PBEsol predicts that β-Li3N has a net spin moment of 0.0 μ_B/atom.
PBE gives cubic InAgLa2 [#225] a net spin moment of 0.1 μ_B/atom.
r²SCAN+rVV10 predicts that trigonal ThBa2P2 [#164] has a net spin moment of 0.1 μ_B/atom.
r²SCAN+rVV10 gives ZnPdF6 [R-3] a net spin moment of 0.0 μ_B/atom.
r2SCAN predicts that orthorhombic ZnO2H2 [#19] has a net spin moment of 0.0 μ_B/atom.
r2SCAN gives tetragonal YOBr [#129] a net spin moment of 0.0 μ_B/atom.
r2SCAN gives orthorhombic Ni5Pr4Ba [#63] (remark: 4f moments left out) a net spin moment of 0.0 μ_B/atom.
PBE predicts that tetragonal Cu2CsS2 [#139] has a net spin moment of 0.0 μ_B/atom.
r2SCAN gives hexagonal TiMgO2 [#194] a net spin moment of 0.0 μ_B/atom.
r2SCAN predicts that rhombohedral Ni4As3Te2 [#160] has a net spin moment of 0.0 μ_B/atom.
r²SCAN+rVV10 gives KBaSb [P63/mmc] a net spin moment of 0.0 μ_B/atom.
PBEsol gives orthorhombic ZrInAgS4 [#74] a net spin moment of 0.0 μ_B/atom.
r²SCAN+rVV10 predicts that trigonal Ag7Pd2 [#162] has a net spin moment of 0.0 μ_B/atom.
r²SCAN+rVV10 gives GaTeCl [Pnnm] a net spin moment of 0.0 μ_B/atom.
r2SCAN gives monoclinic TiBaRa2O5 [#12] a net spin moment of 0.0 μ_B/atom.
r2SCAN predicts that InSbO4 [I41md] has a net spin moment of 0.0 μ_B/atom.
r²SCAN+rVV10 gives monoclinic MgBiAsTe4 [#11] a net spin moment of 0.0 μ_B/atom.
r2SCAN predicts that hexagonal Tl4Pt6P [#187] has a net spin moment of 0.0 μ_B/atom.
r2SCAN predicts that tetragonal AlPdAcSi2 [#107] has a net spin moment of 0.0 μ_B/atom.
r²SCAN+rVV10 gives CdI2 [P42/nmc] a net spin moment of 0.0 μ_B/atom.
r2SCAN predicts that monoclinic BiPt2Mg2Sb [#11] has a net spin moment of 0.0 μ_B/atom.
PBE gives hexagonal RhScAs [#189] a net spin moment of 0.0 μ_B/atom.
r²SCAN+rVV10 gives monoclinic Zr11Te8 [#12] a net spin moment of 0.0 μ_B/atom.
r2SCAN gives double perovskite AlLiNa2H6 a net spin moment of 0.0 μ_B/atom.